| crystal | space group | experiment | theory | enthalpy of formation [eV atom⁻¹] |
|---|---|---|---|---|
| triclinic V<sub>19</sub>TiO<sub>20</sub> | P-1, triclinic | - | r2SCAN+U | -2.1 |
| Cu2InTe2 | I4/mmm | - | r2SCAN+rVV10 | -0.1 |
| TaVB2 | Pbcm | - | r2SCAN | -0.9 |
| tetragonal SnBeCuLiS<sub>4</sub> | I-4, tetragonal | - | HSE06 | -0.8 |
| orthorhombic Pt<sub>5</sub>Y<sub>4</sub>Ba | Pnma, orthorhombic | - | r2SCAN | -1.2 |
| tetragonal Cu<sub>6</sub>As<sub>2</sub>Se | P4/nmm, tetragonal | - | r2SCAN | 0.0 |
| tetragonal Ba<sub>3</sub>TiO<sub>6</sub> | I4/mcm, tetragonal | - | r2SCAN | -2.9 |
| trigonal Ir<sub>2</sub>PtBi<sub>2</sub>Te<sub>4</sub> | P-3m1, trigonal | - | r2SCAN+rVV10 | -0.3 |
| monoclinic Ag<sub>2</sub>Ga<sub>3</sub>AlO<sub>8</sub>H<sub>2</sub> | Pm, monoclinic | - | r2SCAN | -1.7 |
| monoclinic BiRbO<sub>3</sub> | C2/m, monoclinic | - | r2SCAN+rVV10 | -1.1 |
| monoclinic Hg<sub>2</sub>Ag<sub>2</sub>SiS<sub>5</sub> | C2, monoclinic | - | r2SCAN | -0.4 |
| triclinic Zn<sub>3</sub>NiMo<sub>6</sub>N<sub>2</sub> | P1, triclinic | - | r2SCAN | -0.2 |
| CuAlGe2P4 | Pc | - | r2SCAN | -0.3 |
| orthorhombic Au<sub>3</sub>Pt<sub>2</sub>La | Imm2, orthorhombic | - | LDA | -0.6 |
| Ta2Nb2C3As2 | R-3m | - | r2SCAN | -0.5 |
| Sr2PrSbO6 | P21/c | - | r2SCAN | -2.8 |
| rhombohedral Ta<sub>2</sub>Si<sub>3</sub>N<sub>6</sub> | R-3m, rhombohedral | - | r2SCAN | -1.0 |
| cubic Au<sub>7</sub>Hf | Fm-3m, cubic | - | r2SCAN | -0.1 |
| rhombohedral UZnO<sub>4</sub> | R-3m, rhombohedral | - | PBEsol | -2.4 |
| Pb16PtZr16O47 | P1 | - | HSE06 | -2.5 |
| TlBa6TiRu4O18 | P-3m1 | - | r2SCAN+rVV10 | -2.3 |
| monoclinic NiN<sub>2</sub>O<sub>6</sub> | C2/c, monoclinic | NiN2O6 (phase not stated): formation enthalpy -101.5 kcal/mol (298 K) | r2SCAN+U+rVV10 | -0.5 |
| trigonal Hf<sub>19</sub>C<sub>12</sub>Te<sub>5</sub> | P3m1, trigonal | - | r2SCAN | -0.9 |
| orthorhombic GaKSiSe<sub>4</sub> | I222, orthorhombic | - | r2SCAN+rVV10 | -0.9 |